DFT results

* zirconium sulfide (Zr2S) (space group No. 194): DFT (PBEsol) N(E) within ~0.2 eV of EF 0.432 states/eV per atom, G_Hill 63.91 GPa, Young's modulus E in the Hill approximation 164.5 GPa, c11 186.4 GPa, c12 89.89 GPa, c13 86.72 GPa
* Ba2V2Se2OF2 (space group I4/mmm): LDA (VWN) (remark: not the ground state) N(E) within ~0.2 eV of EF 0.659 states/eV per atom, spin polarisation near the Fermi level 23.03 %, largest on-site spin moment 1.429 Bohr magnetons
* Pd2Ni2GeSi (space group No. 99): r2SCAN-L N(E) within ~0.2 eV of EF 0.163 states/eV per atom
* CrP (space group I41md): DFT (PBEsol) N(E) within ~0.2 eV of EF 0.961 states/eV per atom, average band velocity magnitude at EF 2.308 10⁵ m/s
* yttrium lithium aluminum germanide (Y3LiAl3Ge2) (space group No. 189): r2SCAN meta-GGA N(E) within ~0.2 eV of EF 0.368 states/eV per atom
* Ta2GeB (space group P63/mmc): HSE06 hybrid DFT N(E) within ~0.2 eV of EF 0.380 states/eV per atom
* NbGaN2 (space group P3m1): HISS+SOC N(E) within ~0.2 eV of EF 0.325 states/eV per atom, average band velocity magnitude at EF 4.241 10⁵ m/s
* intermetallic Ru4CuAl5 (space group No. 187): MS-PBEl N(E) within ~0.2 eV of EF 0.434 states/eV per atom
* zinc germanide (Zn3Ge) (space group No. 221), in the unit cell of Cu3Ge: r2SCAN+D3(BJ)+SOC N(E) within ~0.2 eV of EF 0.226 states/eV per atom, average band velocity magnitude at EF 15.59 10⁵ m/s
* barium palladium bismuth oxide (BaPdBiO6) (space group No. 149): HSE06 hybrid DFT N(E) within ~0.2 eV of EF 0.626 states/eV per atom
* rock-salt InP, -0.75% uniaxial strain parallel to [111]: DFT (PBEsol) N(E) within ~0.2 eV of EF 0.528 states/eV per atom, average band velocity magnitude at EF 7.490 10⁵ m/s, E_strain 0.342 meV/atom, axial stress under uniaxial loading (tensile positive) -0.702 GPa
* zirconium boride (Zr2B) (space group No. 166): DFT (PBEsol) N(E) within ~0.2 eV of EF 0.599 states/eV per atom
* intermetallic ScLaRu2Sn2 (space group No. 99): DFT-LDA N(E) within ~0.2 eV of EF 0.605 states/eV per atom
* intermetallic TiNbRu3Ga (space group No. 38): WC N(E) within ~0.2 eV of EF 0.202 states/eV per atom
* intermetallic Ni2Cu2Al (space group No. 139), -2% (001) biaxial strain: r2SCAN meta-GGA N(E) within ~0.2 eV of EF 0.388 states/eV per atom, E_strain 1.724 meV/atom, mean in-plane normal stress in the tension-positive convention -0.649 GPa
* NaCl-type LaO: r2SCAN meta-GGA N(E) within ~0.2 eV of EF 0.501 states/eV per atom, average band velocity magnitude at EF 7.090 10⁵ m/s, ħω_p (directional average) 6.680 eV, direction-averaged ρλ 8.739 10⁻¹⁶ Ω m²
* barium palladium phosphide (BaPd2P2) (space group No. 123), in the unit cell of CaPd2P2: LAK N(E) within ~0.2 eV of EF 0.317 states/eV per atom
* cubic Ni4N, -1.6% (001) biaxial strain: DFT (PBEsol) N(E) within ~0.2 eV of EF 1.605 states/eV per atom, spin polarisation near the Fermi level -41.05 %, largest on-site spin moment 0.634 Bohr magnetons, E_strain 7.442 meV/atom, mean in-plane normal stress in the tension-positive convention -7.908 GPa
* Y2S (space group P63mc): HSE06 hybrid DFT N(E) within ~0.2 eV of EF 0.655 states/eV per atom
* iron cobalt aluminum carbide (FeCo2AlC) (space group No. 123), +1% (100) biaxial strain: DFT (PBEsol) N(E) within ~0.2 eV of EF 0.646 states/eV per atom, spin polarisation near the Fermi level -28.31 %, largest on-site spin moment 0.461 Bohr magnetons, E_strain 3.431 meV/atom, mean in-plane normal stress in the tension-positive convention 5.487 GPa
* Mg2Sc2Ni (space group I4/mmm), +2% biaxial strain in the (001) plane, other dimensions held: HSE06 hybrid DFT N(E) within ~0.2 eV of EF 0.405 states/eV per atom
* lanthanum indium iron oxide (La2InFeO6) (space group No. 148), in the unit cell of La2GaFeO6: optB88-vdW+SOC N(E) within ~0.2 eV of EF 0.613 states/eV per atom, largest on-site spin moment 0.899 Bohr magnetons, highest atom-resolved orbital moment mL in absolute value 0.192 Bohr magnetons
* silver palladium oxide (AgPdO2) (space group No. 47), in the unit cell of AgCuO2: r2SCAN meta-GGA N(E) within ~0.2 eV of EF 0.381 states/eV per atom, average band velocity magnitude at EF 3.386 10⁵ m/s
* palladium cadmium selenide (Pd5CdSe) (space group No. 123), in the unit cell of Pd5InSe: DFT (PBEsol) N(E) within ~0.2 eV of EF 0.281 states/eV per atom